First-principles data

Calculations on wurtzite zinc telluride ((0001) plane strained biaxially by +3%, remaining dimensions unchanged) with PET-MAD-S 1.6 (machine-learned potential) yield an elastic strain energy of 17.01 meV atom⁻¹ and an average in-plane normal stress (+ tensile, − compressive) of 2.975 GPa.

With MACE-MPA-0 (machine-learned potential), we obtain for ZrWTi2C4 (R-3m) (biaxial ε∥ = -3%, (0001) plane) an elastic strain energy of 31.57 meV atom⁻¹ and an average in-plane normal stress (+ tensile, − compressive) of -16.06 GPa.

With PET-OMat-S (machine-learned potential), we obtain for GeSi2N4 (P2_1/m) (+3% shear deformation between [010] and [100]) an elastic strain energy of 2.592 meV atom⁻¹ and a τ of 2.467 GPa.

Calculations on cubic Ag2O (Pn-3m) (-0.8% biaxial strain in the (001) plane) with PBE yield an elastic strain energy of 0.056 meV atom⁻¹ and an average in-plane normal stress (+ tensile, − compressive) of -0.080 GPa.

Calculations on alpha-quartz silicon(IV) oxide (biaxial ε∥ = +0.75%, (0001) plane) with rigid-ion Morse (force field) yield an elastic strain energy of 0.403 meV atom⁻¹ and an average in-plane normal stress (+ tensile, − compressive) of 0.672 GPa.

With LDA, we obtain for SnGe2SiO8 (Cmmm) (-1% strain applied along the [100] axis) an elastic strain energy of 1.337 meV atom⁻¹ and a stress along the uniaxial loading direction (positive for tension) of -4.525 GPa.

Calculations on Ag7In5 (Imm2) (+2.4% strain applied along the [100] axis) with PBEsol (remark: doubtful) yield an elastic strain energy of 2.203 meV atom⁻¹.

With GFN1-xTB (tight binding), we obtain for RuCo3Si8 (Cmmm) (-2.25% biaxial strain in the (001) plane, other dimensions held) an elastic strain energy of 16.72 meV atom⁻¹ and an average in-plane normal stress (+ tensile, − compressive) of -8.912 GPa.

Calculations on beta-disodium disulfide (biaxial ε∥ = +1.5%, (11-20) plane) with PET-MAD-S 1.6 (machine-learned potential) yield an elastic strain energy of 1.775 meV atom⁻¹ and an average in-plane normal stress (+ tensile, − compressive) of 0.825 GPa.

Calculations on TiVO4 (P-42_1m) (biaxial ε∥ = -3%, (100) plane) with MACE-MPA-0 (machine-learned potential) yield an elastic strain energy of 16.15 meV atom⁻¹ and an average in-plane normal stress (+ tensile, − compressive) of -7.986 GPa.

With PET-OMAD-S (machine-learned potential), we obtain for ordered Hg0.5Zn0.5Te (P3m1) (biaxial ε∥ = -0.75%, (0001) plane) an elastic strain energy of 0.907 meV atom⁻¹ and an average in-plane normal stress (+ tensile, − compressive) of -0.641 GPa.

With SevenNet-l3i5 (machine-learned potential), we obtain for Hf4SO7 (P1) (-2% uniaxial strain along [010]) an elastic strain energy of 2.557 meV atom⁻¹ and a stress along the uniaxial loading direction (positive for tension) of -3.325 GPa.